* WHo6O12 in R-3, at T = 600 K: r2SCAN lattice thermal conductivity along the a axis 2.1 W/m·K, κL,b 2.1 W/m·K, c-axis phonon thermal conductivity kph 2.6 W/m·K
* IrGd6O12 in R-3, at T = 300 K: r2SCAN lattice thermal conductivity along the a axis 4.3 W/m·K, κL,b 4.3 W/m·K, c-axis phonon thermal conductivity kph 5.4 W/m·K
* Cr2BeO4 in Pnma, at T = 300 K: r²SCAN+U lattice thermal conductivity along the a axis 40 W/m·K, κL,b 49 W/m·K, c-axis phonon thermal conductivity kph 53 W/m·K
* Sr3MnTiO7 in I4mm, at 300 K: r²SCAN+U lattice thermal conductivity κL 6.0 W/m·K, lattice thermal conductivity without isotope scattering 6.0 W/m·K, lattice thermal conductivity at a crystallite size of 100 nm 4.5 W/m·K, lattice thermal diffusivity 2.2 mm²/s, CV per unit volume 2.68 MJ/(m³ K), anharmonic phonon line width in % of frequency (heat-capacity-weighted average) 2.8
* monazite-type CaSO4, at T = 600 K: r2SCAN lattice thermal conductivity κL 1.3 W/m·K, lattice thermal conductivity without isotope scattering 1.3 W/m·K, lattice thermal conductivity at a crystallite size of 100 nm 1.3 W/m·K, lattice thermal diffusivity 0.43 mm²/s, CV per unit volume 3.00 MJ/(m³ K), anharmonic phonon line width in % of frequency (heat-capacity-weighted average) 6.8
* Ta2Ca4O9 in P-3c1, at T = 300 K: r2SCAN lattice thermal conductivity along the a axis 4.8 W/m·K, κL,b 4.8 W/m·K, c-axis phonon thermal conductivity kph 5.1 W/m·K
* Ba3In(BO3)3 in R-3, at 600 K: r2SCAN lattice thermal conductivity κL 1.5 W/m·K, lattice thermal conductivity without isotope scattering 1.5 W/m·K, lattice thermal conductivity at a crystallite size of 100 nm 1.3 W/m·K, lattice thermal diffusivity 0.56 mm²/s, CV per unit volume 2.61 MJ/(m³ K), anharmonic phonon line width in % of frequency (heat-capacity-weighted average) 6.0
* Cr4AlS8 in F-43m, at T = 300 K: r2SCAN (remark: metallic, and in good metals electrons carry most of the heat; the lattice part leaves out scattering by electrons, so may be too high) lattice thermal conductivity κL 5.9 W/m·K, lattice thermal conductivity without isotope scattering 6.0 W/m·K, lattice thermal conductivity at a crystallite size of 100 nm 3.7 W/m·K, lattice thermal diffusivity 3.0 mm²/s, CV per unit volume 1.96 MJ/(m³ K), anharmonic phonon line width in % of frequency (heat-capacity-weighted average) 0.84
* Cr3AlZn2Se8 in R-3m, at T = 300 K: r2SCAN lattice thermal conductivity along the a axis 12 W/m·K, κL,b 12 W/m·K, c-axis phonon thermal conductivity kph 11 W/m·K
* ottemannite Sn2S3, at T = 300 K: r²SCAN+rVV10 lattice thermal conductivity κL 2.2 W/m·K, lattice thermal conductivity without isotope scattering 2.2 W/m·K, lattice thermal conductivity at a crystallite size of 100 nm 1.7 W/m·K, lattice thermal diffusivity 1.3 mm²/s, CV per unit volume 1.61 MJ/(m³ K), anharmonic phonon line width in % of frequency (heat-capacity-weighted average) 2.3
* MnNiS4 in C2/m, at T = 300 K: r²SCAN+rVV10 (remark: metallic, and in good metals electrons carry most of the heat; the lattice part leaves out scattering by electrons, so may be too high) lattice thermal conductivity along the a axis 12 W/m·K, κL,b 61 W/m·K, c-axis phonon thermal conductivity kph 46 W/m·K
* HgK4Sb2 in R-3m, at T = 300 K: r²SCAN+rVV10 lattice thermal conductivity κL 0.90 W/m·K, lattice thermal conductivity without isotope scattering 0.90 W/m·K, lattice thermal conductivity at a crystallite size of 100 nm 0.69 W/m·K, lattice thermal diffusivity 0.95 mm²/s, CV per unit volume 0.94 MJ/(m³ K), anharmonic phonon line width in % of frequency (heat-capacity-weighted average) 3.7
* AlN in R3m, at T = 600 K: r2SCAN lattice thermal conductivity κL 90 W/m·K, lattice thermal conductivity without isotope scattering 90 W/m·K, lattice thermal conductivity at a crystallite size of 100 nm 52 W/m·K, lattice thermal diffusivity 26 mm²/s, CV per unit volume 3.43 MJ/(m³ K), anharmonic phonon line width in % of frequency (heat-capacity-weighted average) 0.49
* Ba3Si6O12N2 in P-3, at T = 600 K: r2SCAN lattice thermal conductivity κL 2.0 W/m·K, lattice thermal conductivity without isotope scattering 2.0 W/m·K, lattice thermal conductivity at a crystallite size of 100 nm 1.8 W/m·K, lattice thermal diffusivity 0.75 mm²/s, CV per unit volume 2.60 MJ/(m³ K), anharmonic phonon line width in % of frequency (heat-capacity-weighted average) 3.2
* La3Si2O8Cl in C2/c, at T = 300 K: r2SCAN lattice thermal conductivity κL 1.6 W/m·K, lattice thermal conductivity without isotope scattering 1.6 W/m·K, lattice thermal conductivity at a crystallite size of 100 nm 1.4 W/m·K, lattice thermal diffusivity 0.75 mm²/s, CV per unit volume 2.07 MJ/(m³ K), anharmonic phonon line width in % of frequency (heat-capacity-weighted average) 4.0
* FeAg2GeS4 in I-4, at T = 300 K: r2SCAN lattice thermal conductivity along the a axis 0.92 W/m·K, κL,b 0.92 W/m·K, c-axis phonon thermal conductivity kph 0.83 W/m·K
* ZnMg6CaO8 in P4/mmm, at T = 300 K: r2SCAN lattice thermal conductivity along the a axis 10 W/m·K, κL,b 10 W/m·K, c-axis phonon thermal conductivity kph 7.2 W/m·K
* AuCdCsS2 in Cmme, at T = 300 K: r²SCAN+rVV10 lattice thermal conductivity κL 0.78 W/m·K, lattice thermal conductivity without isotope scattering 0.78 W/m·K, lattice thermal conductivity at a crystallite size of 100 nm 0.68 W/m·K, lattice thermal diffusivity 0.55 mm²/s, CV per unit volume 1.42 MJ/(m³ K), anharmonic phonon line width in % of frequency (heat-capacity-weighted average) 4.2
* CuGa2AsS2 in I-4m2, at 600 K: r2SCAN lattice thermal conductivity κL 4.4 W/m·K, lattice thermal conductivity without isotope scattering 4.5 W/m·K, lattice thermal conductivity at a crystallite size of 100 nm 2.6 W/m·K, lattice thermal diffusivity 2.2 mm²/s, CV per unit volume 2.03 MJ/(m³ K), anharmonic phonon line width in % of frequency (heat-capacity-weighted average) 4.1
* CrZnO4 in Cmcm, at T = 300 K: r2SCAN lattice thermal conductivity κL 4.5 W/m·K, lattice thermal conductivity without isotope scattering 4.6 W/m·K, lattice thermal conductivity at a crystallite size of 100 nm 3.5 W/m·K, lattice thermal diffusivity 1.8 mm²/s, CV per unit volume 2.54 MJ/(m³ K), anharmonic phonon line width in % of frequency (heat-capacity-weighted average) 3.1
* In2Bi2Te5 in P-3m1, at T = 300 K: r²SCAN+rVV10 lattice thermal conductivity along the a axis 0.68 W/m·K, κL,b 0.68 W/m·K
* BaSnTeO6 in P312, at 300 K: r2SCAN lattice thermal conductivity κL 6.7 W/m·K, lattice thermal conductivity without isotope scattering 6.8 W/m·K, lattice thermal conductivity at a crystallite size of 100 nm 4.7 W/m·K, lattice thermal diffusivity 3.4 mm²/s, CV per unit volume 1.96 MJ/(m³ K), anharmonic phonon line width in % of frequency (heat-capacity-weighted average) 1.0
* Mn2CaO4 in Pbcm, at T = 300 K: r²SCAN+U lattice thermal conductivity along the a axis 5.1 W/m·K, κL,b 5.3 W/m·K, c-axis phonon thermal conductivity kph 7.6 W/m·K
* CrSrF4 in I4/mcm, at T = 600 K: r²SCAN+U lattice thermal conductivity κL 1.9 W/m·K, lattice thermal conductivity without isotope scattering 1.9 W/m·K, lattice thermal conductivity at a crystallite size of 100 nm 1.6 W/m·K, lattice thermal diffusivity 0.71 mm²/s, CV per unit volume 2.72 MJ/(m³ K), anharmonic phonon line width in % of frequency (heat-capacity-weighted average) 7.7
* Mo2CrSe2S4 in R3m, at T = 600 K: r²SCAN+rVV10 lattice thermal conductivity κL 23 W/m·K, lattice thermal conductivity without isotope scattering 25 W/m·K, lattice thermal conductivity at a crystallite size of 100 nm 14 W/m·K, lattice thermal diffusivity 11 mm²/s, CV per unit volume 2.14 MJ/(m³ K), anharmonic phonon line width in % of frequency (heat-capacity-weighted average) 0.78
* ZnBaOSe in P3m1, at T = 300 K: r2SCAN lattice thermal conductivity κL 3.3 W/m·K, lattice thermal conductivity without isotope scattering 3.3 W/m·K, lattice thermal conductivity at a crystallite size of 100 nm 2.5 W/m·K, lattice thermal diffusivity 2.0 mm²/s, CV per unit volume 1.66 MJ/(m³ K), anharmonic phonon line width in % of frequency (heat-capacity-weighted average) 2.9
* CrZrTaO6 in P42nm, at 300 K: r²SCAN+U lattice thermal conductivity along the a axis 9.0 W/m·K, κL,b 9.0 W/m·K, c-axis phonon thermal conductivity kph 9.4 W/m·K
* LiCo(SO4)F in P-1, at 600 K: r²SCAN+U lattice thermal conductivity along the a axis 1.8 W/m·K, κL,b 2.0 W/m·K, c-axis phonon thermal conductivity kph 1.6 W/m·K
* Fe4YLa3O12 in Pm, at T = 300 K: r²SCAN+U lattice thermal conductivity κL 4.5 W/m·K, lattice thermal conductivity without isotope scattering 4.5 W/m·K, lattice thermal conductivity at a crystallite size of 100 nm 2.9 W/m·K, lattice thermal diffusivity 1.6 mm²/s, CV per unit volume 2.80 MJ/(m³ K), anharmonic phonon line width in % of frequency (heat-capacity-weighted average) 3.0
* MgLa4Si3O13 in P6_3, at T = 600 K: r2SCAN lattice thermal conductivity along the a axis 1.2 W/m·K, κL,b 1.2 W/m·K, c-axis phonon thermal conductivity kph 1.2 W/m·K
* AuPdF5 in P-1, at T = 300 K: r2SCAN lattice thermal conductivity κL 2.3 W/m·K, lattice thermal conductivity without isotope scattering 2.3 W/m·K, lattice thermal conductivity at a crystallite size of 100 nm 2.1 W/m·K, lattice thermal diffusivity 0.99 mm²/s, CV per unit volume 2.36 MJ/(m³ K), anharmonic phonon line width in % of frequency (heat-capacity-weighted average) 7.0
* MgSeO4 in Cmcm, at 600 K: r2SCAN lattice thermal conductivity κL 4.2 W/m·K, lattice thermal conductivity without isotope scattering 4.3 W/m·K, lattice thermal conductivity at a crystallite size of 100 nm 3.6 W/m·K, lattice thermal diffusivity 1.4 mm²/s, CV per unit volume 3.07 MJ/(m³ K), anharmonic phonon line width in % of frequency (heat-capacity-weighted average) 3.9